DFT results

[LDA] Hf2TiNb3N6 in P3m1: average DOS within approximately ±0.4 eV of the Fermi level = 0.328 states/eV per atom
[PET-MAD-S 1.6 (machine-learned potential)] ordered AlP0.5Sb0.5(11-20) slab in #160, thickness t = 8.2 Å: surface formation energy = 0.64 J/m2
[PBE+D3(BJ)] 2H-MoS2 in #194, W incorporated on the Mo sublattice (W(Mo)), on 1 of 8 sublattice sites: unit-cell edge length a = 3.149 Å, c lattice constant = 12.08 Å, ⟨d_NN⟩ (dopant site, 6-fold coordination) = 2.401 Å, per-atom volume change ΔV/V_0 = 0.111 %
[PBE] Ti8C5 in #166, N incorporated on the C sublattice (N(C)) (site 2 of 3), on 1 of 10 sublattice sites: ΔE_sub = -1.92 eV
[r²SCAN] K3NaTe2O8 in P-3m1: theoretical band gap E_g = 3.30 eV
[SevenNet-0+D3(BJ) (machine-learned potential)] BaSrSnTiO6 in #216: elastic Debye temperature θ_D = 546.9 K
[GW (G₀W₀@PBE)] InGaTe5 in I-4: theoretical band gap E_g = 1.25 eV
[HSEsol] Ag2HgSiTe4(100) slab in #121, thickness t = 6.3 Å: E_vac − E_VBM = 5.68 eV
[rVV10] SnCuO2 in #99 (remark: doubtful): total DOS at the Fermi energy = 0.388 states/eV per atom, mean carrier speed at the Fermi energy = 3.584 10⁵ m/s
[PBEsol] NaNbO3(11-20) slab in #161, thickness t = 8.1 Å (remark: doubtful: it includes the strain energy of another functional's geometry): surface formation energy = 1.16 J/m2
[rev-vdW-DF2] Fe2AsI in P4mm, sheet, 4 layers: average nearest-neighbor distance = 2.480 Å, z_max − z_min of the atomic positions = 22.06 Å, average interlayer distance d = 6.141 Å
[r²SCAN] Hf2TiVO8 in P1, neutral V-on-Hf antisite (site 2 of 2), 36-atom cell, from the pure elements (remark: doubtful): formation energy E_f = 3.02 eV